Simulation summary

CaHgAl4Ge2 in R-3m was studied in r²SCAN, where its mean atomic volume equals 21.0 Å³ per atom. Within PET-OMat-S (machine-learned potential), Mn2RuGa3 in P4/mmm (remark: doubtful: it relaxed to a cell whose proportions differ from the given one's by over 8%) is found to have a mean atomic volume of 13.8 Å³ per atom.